Within PBE0, HfTiSi2O8 (space group P1) (remark: doubtful: it includes the strain energy of another functional's geometry) is found to have a mixing energy relative to TiSiO4 and HfSiO4 in the C2 structure of -3.744 meV atom⁻¹.